* silanol-terminated SiO$_{2}$ (α-cristobalite, (101) face) with 4.9 single ≡Si–OH sites per nm², surface O atom (bonded to Si, and to Al of the adsorbate; 0.3 Å below the adsorbate-free surface's top heavy atom) beside the adsorbed product of the step O-H* + AlEt3 → O-AlEt2* + C2H6, at a coverage of 0.61/nm²: HSE06 ΔSCF on r²SCAN+rVV10 geometries (remark: its lab check passed, but had no case like this; the product may have lower forms) O 1s binding energy (referenced to the vacuum level of the adsorbate-free surface, calibrated to one measured line) 536.44 eV, O 1s core-level shift with respect to the substrate line -1.51 eV